Formula & Space group & Functional & Result \\
\hline
monoclinic RbBeCl$_{3}$ & C2/m & r²SCAN+rVV10 & electron mass (at 3° from the normal to the bc plane) 0.41 m_e; electron mass (along b) 0.42 m_e; electron mass (at 3° from c) 0.43 m_e \\
orthorhombic Y$_{3}$Pt$_{2}$Si$_{2}$ & Cmcm & r2SCAN meta-GGA & wavelength (dip in reflectance) 400 nm; reflectance (dip in reflectance) 33 % \\
orthorhombic Y$_{7}$S & Cmcm & r2SCAN meta-GGA & mean Bader charge (Y) 0.30 e; mean Bader charge (S) -1.76 e \\
orthorhombic MnCo$_{4}$Ga$_{3}$ & Pmmm & r2SCAN meta-GGA & magnetisation 0.63 T; spin polarisation at Fermi level 46 % \\
CsPbScTe3 & P21/m & r²SCAN+rVV10 & energy of formation -1.10 eV/atom \\
CsK2BiI6 & R3 & r²SCAN+rVV10 & field gradient Vzz (Cs) 3.69 ×10²¹ V/m²; field gradient's asymmetry (Cs) 0.00; quadrupole coupling size (Cs) 0.306 MHz; highest NQR line (Cs) 0.066 MHz; field gradient Vzz (Bi) -1.20 ×10²¹ V/m²; field gradient's asymmetry (Bi) 0.00 \\
monoclinic Sr$_{2}$Ir$_{2}$In & C2/c & r2SCAN meta-GGA & mean interband ε2 from 800 to 2500 nm 20 \\
monoclinic Sc$_{6}$GeAs$_{5}$ & C2/m & r2SCAN meta-GGA & interband ε2 (0.5 eV) 30; interband ε2 (0.75 eV) 24; interband ε2 (1 eV) 15; interband ε2 (1.25 eV) 13; interband ε2 (1.5 eV) 12; interband ε2 (2 eV) 11 \\
monoclinic ZnSnAsP & Cc & r2SCAN meta-GGA & elastic constant (C11) 128 GPa; elastic constant (C12) 24.8 GPa; elastic constant (C13) 50.1 GPa; elastic constant (C22) 127 GPa; elastic constant (C23) 50.1 GPa; elastic constant (C33) 105 GPa \\
hexagonal Ti$_{3}$Mn$_{3}$SiAs$_{2}$ & P-62m & r2SCAN meta-GGA & electrons per atom (filled shells, As 4s) 1.5; band centre from the Fermi level (filled shells, As 4s) -12.70 eV; electrons per atom (filled shells, As 4p) 4.0; band centre from the Fermi level (filled shells, As 4p) -4.83 eV \\
hexagonal Ba$_{2}$Sr$_{3}$In$_{5}$Sn & P-6m2 & r2SCAN meta-GGA & shear modulus 17.0 GPa; Young's modulus 43.4 GPa; Poisson ratio 0.28; density 5.44 g/cm³; hydrostatic bulk modulus 32.3 GPa; universal anisotropy index 0.20 \\
tetragonal In$_{3}$Bi & I4/mmm & r²SCAN+rVV10 & electrons per atom (filled shells, Bi 6p) 3.0; band centre from the Fermi level (filled shells, Bi 6p) -2.96 eV \\
orthorhombic SrMg$_{2}$Ga$_{4}$ & Immm & r2SCAN meta-GGA & shear modulus 26.3 GPa; Young's modulus 67.3 GPa; Poisson ratio 0.28; density 4.40 g/cm³; hydrostatic bulk modulus 49.3 GPa; universal anisotropy index 1.9 \\
AgAuIn2Se4 & I-42m & r²SCAN+rVV10 & wavelength (dip in reflectance) 520 nm; reflectance (dip in reflectance) 24 % \\
tetragonal Ag$_{2}$HgSiS$_{4}$ & I-42m & r²SCAN shifted to the HSE06 gap & theoretical onset above band gap 0.21 eV; onset of direct absorption at 10 per μm 2.86 eV; direct absorption at 589 nm 2.8 per μm; efficiency of an ideal solar cell 0.5 μm thick by direct absorption 23.0 % \\
monoclinic CuMgCl$_{4}$ & P2$_{1}$/c & r²SCAN+rVV10 & volume 21.2 Å³/atom \\